Relaxed structures from a DFT study of Bi on As's site at the As core of the perfect 60° dislocation in GaAs (F-43m)

They can include metastable forms and reference structures, such as a clean host or a free molecule. Learned potentials proposed many of the starting structures, and made any amorphous part.

The defect in the dipole's cell (As287BiGa288, charge +2), relaxed in r2SCAN:
576
Lattice="18.9511 -19.7375 -0.8986 22.6495 19.7375 0.508 0 0 16.0337" pbc="T T T"
As 24.826 -0.432 -0.216
As 23.018 -3.706 0.021
Ga 18.361 -2.875 0.006
Ga 25.325 -2.868 0.024
Ga 23.183 -6.169 0.147
As 16.123 -3.754 0.088
As 20.639 -16.856 0.207
Ga 23.012 -16.016 0.21
As 23.185 -13.552 0.238
As 25.604 -10.267 0.238
Ga 20.927 -9.451 0.222
As 20.876 -6.989 0.164
As 27.957 -6.915 0.215
Ga 16.275 -6.208 0.217
As 30.336 -3.433 0.195
Ga 11.631 -3.175 0.205
Ga 16.124 -16.043 0.263
As 16.279 -13.59 0.319
Ga 25.544 -12.754 0.263
Ga 18.578 -12.741 0.262
As 18.624 -10.284 0.262
Ga 27.949 -9.43 0.284
Ga 30.299 -5.986 0.28
Ga 14.078 -9.514 0.378
As 14.028 -7.092 0.376
As 11.788 -10.299 0.501
Ga 32.876 -2.737 0.496
Ga 9.465 -6.38 0.594
As 7.154 -7.057 0.704
As 9.433 -3.978 0.7
As 40.42 -0.437 0.66
As 33.503 -0.319 0.737
Ga 35.912 0.443 0.691
As 36.462 2.865 0.833
Ga 5.149 -2.859 0.871
Ga 1.183 0.447 1.048
Ga 32.14 3.964 1.004
Ga 34.445 7.032 0.953
As 5.682 -0.426 1.081
Ga 8.084 0.414 1.147
As 8.827 2.786 1.144
As 29.904 3.107 1.141
As 32.133 6.352 1.054
Ga 27.566 7.07 1.237
Ga 29.813 10.269 1.152
As 11.317 6.048 1.283
As 13.661 9.465 1.29
As 27.521 9.491 1.25
Ga 25.325 13.586 1.334
Ga 11.377 3.527 1.354
Ga 25.454 3.743 1.417
As 18.422 6.172 1.423
As 25.318 6.187 1.355
Ga 13.667 6.955 1.354
Ga 20.729 6.994 1.412
As 20.675 9.453 1.381
Ga 16.01 10.286 1.359
Ga 22.979 10.283 1.351
As 23.024 12.74 1.377
As 16.064 12.769 1.359
Ga 18.425 13.562 1.399
As 25.487 16.042 1.414
As 16.288 2.87 1.504
As 23.219 2.863 1.516
Ga 18.595 3.711 1.516
As 18.618 16.024 1.457
Ga 20.99 16.864 1.463
As 14.466 -0.498 1.654
Ga 16.722 0.425 1.702
Ga 23.631 0.426 1.747
As 21.373 -0.435 1.772
As 28.273 -0.358 1.782
As 19.526 -3.712 2.032
Ga 21.804 -2.877 1.997
As 26.605 -3.654 2.072
Ga 14.934 -2.947 2.051
Ga 28.95 -2.769 2.128
Ga 30.269 0.903 2.067
Ga 19.532 -16.019 2.22
Ga 22.035 -12.729 2.243
As 22.092 -10.264 2.23
Ga 24.421 -9.448 2.233
As 17.424 -7.011 2.224
As 24.389 -6.973 2.168
Ga 19.703 -6.17 2.159
Ga 26.715 -6.133 2.196
As 17.201 -16.888 2.253
As 19.709 -13.561 2.259
Ga 15.185 -12.744 2.338
As 29.117 -10.302 2.311
Ga 17.485 -9.461 2.27
As 31.476 -6.879 2.316
As 12.72 -3.811 2.291
As 15.208 -10.311 2.365
Ga 12.858 -6.248 2.362
Ga 10.639 -9.52 2.521
Ga 33.854 -6.116 2.46
As 34.013 -3.634 2.507
As 10.608 -7.113 2.575
Ga 36.449 -2.861 2.568
Ga 6.072 -6.215 2.738
As 36.968 -0.432 2.684
Ga 39.349 0.419 2.674
As 6.159 -3.778 2.836
Ga 8.456 -3.093 2.778
Ga 32.57 0.728 2.783
Ga 35.464 3.785 2.856
As 35.542 6.207 2.936
As 2.259 -0.412 3.044
As 33.173 3.083 2.977
As 9.074 -0.73 3.071
Ga 4.626 0.448 3.09
As 5.201 2.872 3.108
Ga 31 7.113 3.081
As 30.966 9.517 3.135
Ga 7.643 3.641 3.156
Ga 28.766 3.904 3.164
As 7.757 6.126 3.174
As 28.722 6.311 3.224
Ga 10.131 6.917 3.267
As 24.117 9.458 3.346
Ga 12.488 10.333 3.274
Ga 26.397 10.304 3.272
As 26.425 12.741 3.318
As 12.69 2.749 3.373
As 26.602 2.915 3.428
As 14.891 6.147 3.378
As 21.892 6.166 3.421
Ga 17.223 6.985 3.414
Ga 24.171 7.01 3.364
As 17.185 9.457 3.371
Ga 19.516 10.272 3.385
As 19.571 12.734 3.399
Ga 21.899 13.565 3.392
Ga 24.421 16.89 3.436
Ga 13.174 0.299 3.539
As 19.781 2.868 3.545
Ga 15.018 3.673 3.463
Ga 22.056 3.712 3.506
As 22.091 16.023 3.456
Ga 20.172 0.423 3.734
Ga 27.047 0.5 3.735
As 17.905 -0.432 3.751
As 24.826 -0.43 3.794
As 23.017 -3.704 4.03
Ga 18.335 -2.873 4.006
Ga 25.325 -2.866 4.033
As 16.09 -3.74 4.088
As 20.643 -16.857 4.214
Ga 23.018 -16.018 4.216
As 23.187 -13.553 4.246
As 25.606 -10.27 4.248
Ga 20.927 -9.448 4.23
As 20.875 -6.987 4.172
As 27.957 -6.915 4.225
Ga 16.263 -6.191 4.22
Ga 23.182 -6.167 4.155
As 30.336 -3.433 4.203
Ga 16.123 -16.043 4.268
As 16.281 -13.592 4.324
Ga 25.548 -12.759 4.273
Ga 18.578 -12.738 4.268
As 18.625 -10.281 4.269
Ga 27.949 -9.43 4.295
Ga 30.299 -5.987 4.29
Ga 14.066 -9.48 4.366
As 14.004 -7.049 4.351
Ga 11.644 -3.025 4.364
As 11.155 -0.65 4.388
As 11.783 -10.285 4.503
Ga 32.874 -2.737 4.504
Ga 9.469 -6.37 4.613
As 7.16 -7.051 4.72
As 9.472 -3.982 4.736
As 40.424 -0.438 4.669
As 33.499 -0.319 4.744
Ga 35.907 0.444 4.696
As 36.461 2.865 4.84
Ga 5.169 -2.859 4.871
Ga 32.142 3.968 5.012
Ga 34.445 7.042 4.958
As 5.726 -0.443 5.072
Ga 8.153 0.342 5.072
Ga 1.192 0.446 5.056
As 29.906 3.109 5.149
As 32.134 6.357 5.061
As 8.828 2.753 5.156
Ga 27.567 7.074 5.245
Ga 29.815 10.276 5.162
Ga 11.353 3.481 5.322
As 11.317 6.021 5.286
As 13.659 9.456 5.298
As 27.525 9.495 5.259
Ga 25.331 13.587 5.34
Ga 25.453 3.745 5.426
As 18.414 6.163 5.431
As 25.319 6.189 5.363
Ga 13.656 6.941 5.357
Ga 20.722 6.99 5.42
As 20.673 9.449 5.388
Ga 16.006 10.28 5.367
Ga 22.978 10.283 5.358
As 23.029 12.739 5.384
As 16.063 12.765 5.368
Ga 18.424 13.56 5.407
As 25.504 16.041 5.417
As 16.265 2.852 5.504
As 23.218 2.864 5.525
Ga 18.571 3.701 5.521
As 18.618 16.022 5.465
Ga 20.991 16.863 5.471
As 14.45 -0.52 5.631
Ga 16.686 0.407 5.71
As 21.363 -0.434 5.779
As 28.276 -0.357 5.789
Ga 23.624 0.426 5.755
As 19.515 -3.71 6.033
Ga 21.795 -2.876 6.001
As 26.605 -3.653 6.08
Ga 14.933 -2.924 6.083
Ga 28.95 -2.768 6.137
Ga 30.271 0.905 6.076
Ga 19.53 -16.016 6.222
Ga 22.034 -12.725 6.247
As 22.092 -10.262 6.236
Ga 24.421 -9.447 6.239
As 17.417 -7.006 6.225
As 24.389 -6.972 6.175
Ga 19.697 -6.167 6.164
Ga 26.715 -6.132 6.204
As 17.201 -16.889 6.257
As 19.708 -13.559 6.264
Ga 15.183 -12.739 6.335
As 29.117 -10.314 6.318
Ga 17.482 -9.457 6.274
As 31.474 -6.884 6.324
As 12.754 -3.868 6.342
As 15.203 -10.304 6.35
Ga 12.869 -6.285 6.382
Ga 10.638 -9.527 6.533
Ga 33.852 -6.12 6.467
As 34.009 -3.637 6.514
As 10.61 -7.125 6.588
Ga 36.443 -2.863 6.573
Ga 6.071 -6.212 6.75
As 36.96 -0.433 6.688
Ga 39.337 0.419 6.673
As 6.158 -3.777 6.85
Ga 8.456 -3.091 6.791
Ga 32.573 0.73 6.792
Ga 35.464 3.787 6.862
As 35.541 6.21 6.939
As 2.277 -0.414 7.048
As 33.175 3.084 6.983
As 9.065 -0.727 7.126
Ga 4.66 0.437 7.073
As 5.2 2.865 7.115
Ga 30.999 7.11 7.089
As 30.965 9.513 7.143
Ga 7.642 3.62 7.154
Ga 28.766 3.902 7.171
As 7.758 6.111 7.182
As 28.721 6.309 7.231
Ga 10.133 6.899 7.267
Ga 12.486 10.326 7.28
Ga 26.395 10.303 7.28
As 26.424 12.74 7.327
As 12.671 2.72 7.362
As 26.603 2.914 7.435
As 14.883 6.133 7.383
As 21.888 6.163 7.428
Ga 17.214 6.976 7.42
Ga 24.167 7.008 7.371
As 17.182 9.449 7.379
As 24.115 9.456 7.354
Ga 19.512 10.267 7.392
As 19.571 12.732 7.406
Ga 21.9 13.564 7.397
Ga 24.43 16.89 7.437
Ga 13.148 0.263 7.521
As 19.772 2.864 7.548
Ga 14.996 3.654 7.463
Ga 22.049 3.709 7.513
As 22.097 16.022 7.461
Ga 20.162 0.419 7.744
Ga 27.048 0.499 7.74
As 17.896 -0.439 7.755
As 24.827 -0.431 7.798
As 23.015 -3.705 8.033
Ga 18.34 -2.876 8.018
Ga 25.323 -2.867 8.039
As 16.1 -3.746 8.103
As 20.637 -16.856 8.217
Ga 23.01 -16.012 8.214
Ga 20.926 -9.449 8.236
As 20.873 -6.987 8.176
As 27.957 -6.917 8.232
Ga 16.269 -6.194 8.232
Ga 23.18 -6.168 8.161
As 30.336 -3.434 8.211
Ga 16.124 -16.044 8.272
As 16.279 -13.592 8.323
As 23.183 -13.549 8.25
Ga 25.545 -12.758 8.273
Ga 18.577 -12.739 8.275
As 18.623 -10.281 8.273
As 25.605 -10.27 8.253
Ga 27.949 -9.434 8.3
Ga 30.298 -5.988 8.296
Ga 14.077 -9.516 8.371
As 14.026 -7.096 8.352
Ga 11.647 -3.058 8.369
As 11.153 -0.685 8.442
As 11.786 -10.298 8.511
Ga 32.875 -2.737 8.512
Ga 9.468 -6.386 8.624
As 7.157 -7.059 8.728
As 9.469 -3.998 8.746
As 40.407 -0.438 8.665
Ga 35.91 0.444 8.705
As 33.501 -0.318 8.752
As 36.461 2.866 8.846
Ga 5.159 -2.862 8.878
Ga 1.165 0.449 9.036
Ga 32.141 3.963 9.019
Ga 34.445 7.033 8.966
As 5.707 -0.445 9.094
Ga 8.136 0.337 9.108
As 32.133 6.351 9.069
As 8.816 2.745 9.176
As 29.906 3.105 9.156
Ga 29.813 10.269 9.17
Ga 11.34 3.459 9.309
As 11.316 6.005 9.295
Ga 27.566 7.07 9.253
As 13.657 9.449 9.305
As 27.522 9.491 9.267
Ga 25.326 13.584 9.347
Ga 25.453 3.743 9.432
As 18.41 6.156 9.437
As 25.318 6.187 9.37
Ga 13.653 6.932 9.361
Ga 20.718 6.985 9.427
As 20.67 9.445 9.396
Ga 16.003 10.275 9.373
Ga 22.975 10.28 9.365
As 23.024 12.736 9.392
As 16.061 12.761 9.374
Ga 18.421 13.557 9.412
As 25.496 16.037 9.426
As 16.257 2.84 9.507
As 23.218 2.862 9.53
Ga 18.566 3.693 9.527
As 18.612 16.02 9.469
Ga 20.983 16.862 9.47
As 14.427 -0.535 9.663
Ga 16.676 0.393 9.715
As 21.373 -0.437 9.779
As 28.273 -0.359 9.797
Ga 23.63 0.425 9.76
As 19.525 -3.714 10.04
Ga 21.802 -2.879 10.009
As 26.604 -3.655 10.087
Ga 14.946 -2.934 10.1
Ga 28.949 -2.77 10.144
Ga 30.27 0.9 10.083
Ga 19.53 -16.02 10.23
As 22.09 -10.263 10.244
Ga 24.419 -9.448 10.245
As 17.425 -7.011 10.234
As 24.387 -6.973 10.182
Ga 19.704 -6.171 10.173
Ga 26.714 -6.134 10.21
As 17.199 -16.885 10.266
As 19.707 -13.561 10.272
Ga 15.188 -12.757 10.343
Ga 22.033 -12.728 10.255
As 29.117 -10.313 10.325
Ga 17.486 -9.463 10.283
As 31.474 -6.883 10.331
As 12.788 -3.95 10.305
As 15.213 -10.327 10.357
Ga 12.884 -6.358 10.373
Ga 10.636 -9.547 10.541
Ga 33.853 -6.119 10.474
As 34.012 -3.636 10.522
As 10.608 -7.146 10.597
Ga 36.448 -2.861 10.582
As 36.967 -0.432 10.698
Ga 39.347 0.42 10.685
Ga 6.065 -6.226 10.756
Ga 8.446 -3.131 10.796
Ga 32.572 0.727 10.8
As 6.143 -3.789 10.858
Ga 35.464 3.782 10.871
As 35.542 6.204 10.949
As 2.213 -0.412 11.036
Ga 4.556 0.461 11.032
As 33.174 3.081 10.992
As 5.183 2.872 11.115
Ga 30.996 7.1 11.096
As 8.99 -0.751 11.206
Ga 7.629 3.637 11.158
Ga 28.764 3.896 11.178
As 7.751 6.122 11.187
As 28.718 6.303 11.239
As 30.962 9.502 11.15
Ga 10.129 6.899 11.267
Ga 12.486 10.327 11.285
Ga 26.393 10.298 11.287
As 26.417 12.735 11.335
As 12.669 2.736 11.387
As 26.601 2.91 11.442
As 14.884 6.133 11.391
As 21.889 6.163 11.434
Ga 17.218 6.975 11.428
Ga 24.168 7.006 11.378
As 17.18 9.448 11.386
As 24.112 9.454 11.361
Ga 19.511 10.266 11.399
As 19.565 12.729 11.413
Ga 21.892 13.561 11.403
Ga 24.402 16.886 11.434
Ga 15.018 3.657 11.476
Ga 22.054 3.709 11.518
As 22.077 16.019 11.465
Ga 13.269 0.342 11.61
As 19.779 2.864 11.552
As 17.925 -0.443 11.744
Ga 20.186 0.421 11.745
Ga 27.047 0.496 11.749
As 24.826 -0.433 11.807
As 23.018 -3.706 12.044
Ga 18.357 -2.879 12.027
Ga 25.325 -2.868 12.048
As 16.116 -3.751 12.11
As 20.637 -16.856 12.229
Ga 23.009 -16.016 12.226
Ga 20.926 -9.451 12.246
As 20.874 -6.989 12.187
As 27.956 -6.916 12.24
Ga 16.276 -6.206 12.24
Ga 23.182 -6.17 12.171
As 30.336 -3.434 12.219
Ga 16.124 -16.043 12.286
As 16.278 -13.591 12.342
As 23.183 -13.552 12.261
Ga 25.542 -12.754 12.283
Ga 18.577 -12.742 12.285
As 18.624 -10.285 12.284
As 25.603 -10.267 12.262
Ga 27.948 -9.432 12.306
Ga 30.299 -5.987 12.304
Ga 11.682 -3.297 12.345
As 11.249 -0.9 12.262
Ga 14.087 -9.547 12.377
As 14.044 -7.133 12.35
As 11.787 -10.305 12.522
Ga 32.876 -2.738 12.52
Ga 9.458 -6.427 12.635
As 7.144 -7.079 12.736
As 40.417 -0.437 12.684
Ga 35.912 0.443 12.714
As 9.442 -4.037 12.759
As 33.502 -0.319 12.761
Ga 5.12 -2.865 12.867
As 36.462 2.865 12.857
As 5.568 -0.424 13.037
Ga 32.14 3.961 13.028
Ga 34.444 7.027 12.976
Ga 1.18 0.448 13.067
Ga 7.918 0.39 13.064
As 32.131 6.348 13.078
As 8.785 2.744 13.176
As 29.904 3.103 13.166
Ga 29.807 10.251 13.177
Ga 11.344 3.486 13.33
As 11.313 6.021 13.306
Ga 27.563 7.063 13.261
As 13.658 9.457 13.312
As 27.515 9.482 13.275
Ga 25.452 3.74 13.441
As 18.419 6.165 13.446
As 25.314 6.183 13.379
Ga 13.662 6.944 13.368
Ga 20.726 6.99 13.434
As 20.672 9.448 13.404
Ga 16.007 10.281 13.381
Ga 22.975 10.28 13.373
As 23.017 12.736 13.398
As 16.062 12.766 13.383
Ga 18.423 13.56 13.421
Ga 25.316 13.581 13.351
As 25.466 16.037 13.424
As 16.282 2.853 13.52
As 23.217 2.86 13.538
Ga 18.589 3.704 13.533
As 18.616 16.023 13.48
Ga 20.987 16.864 13.484
As 14.509 -0.508 13.688
Ga 16.765 0.41 13.713
As 21.372 -0.438 13.793
As 28.273 -0.359 13.806
Ga 23.63 0.423 13.77
Ga 21.806 -2.879 14.02
As 19.528 -3.715 14.054
As 26.605 -3.655 14.096
Ga 14.969 -2.951 14.106
Ga 30.271 0.899 14.093
Ga 19.531 -16.02 14.243
As 17.426 -7.016 14.246
As 24.388 -6.973 14.192
Ga 19.704 -6.172 14.185
Ga 26.715 -6.133 14.219
Ga 28.95 -2.77 14.153
As 17.2 -16.887 14.278
As 19.707 -13.562 14.283
Ga 22.033 -12.729 14.266
As 22.091 -10.264 14.254
As 29.116 -10.306 14.333
Ga 17.485 -9.467 14.294
Ga 24.419 -9.447 14.256
As 31.475 -6.881 14.34
As 12.839 -4.025 14.318
Ga 15.185 -12.747 14.362
As 15.206 -10.314 14.387
Ga 12.914 -6.422 14.379
Ga 33.854 -6.118 14.483
As 34.012 -3.635 14.531
Ga 10.635 -9.552 14.552
As 10.618 -7.152 14.606
Ga 36.448 -2.861 14.592
As 36.967 -0.432 14.708
Ga 39.346 0.419 14.698
Ga 6.035 -6.257 14.759
Ga 8.34 -3.177 14.78
Ga 32.573 0.727 14.81
As 6.059 -3.826 14.853
Ga 35.464 3.783 14.882
As 33.174 3.082 15.002
As 35.542 6.205 14.961
As 8.555 -0.74 15.089
Bi 11.182 -0.702 15.075
As 2.252 -0.412 15.069
Ga 4.615 0.455 15.101
As 5.189 2.875 15.132
Ga 30.996 7.099 15.106
Ga 7.625 3.644 15.168
Ga 28.763 3.897 15.188
As 7.751 6.127 15.197
As 28.717 6.303 15.248
As 30.96 9.501 15.16
Ga 10.126 6.91 15.282
Ga 12.487 10.33 15.296
Ga 26.383 10.285 15.296
As 26.393 12.718 15.342
As 12.739 2.882 15.42
As 14.914 6.195 15.401
As 21.888 6.161 15.445
Ga 17.247 7.009 15.438
Ga 24.166 7.002 15.388
As 24.105 9.448 15.371
As 17.194 9.473 15.396
Ga 19.524 10.28 15.409
As 19.574 12.741 15.423
Ga 21.901 13.568 15.415
As 26.6 2.911 15.452
Ga 15.091 3.742 15.492
Ga 22.057 3.709 15.529
As 22.089 16.025 15.479
Ga 24.418 16.891 15.457
Ga 13.539 0.575 15.645
As 19.782 2.866 15.565
As 17.923 -0.436 15.777
Ga 20.187 0.422 15.762
Ga 27.047 0.497 15.759
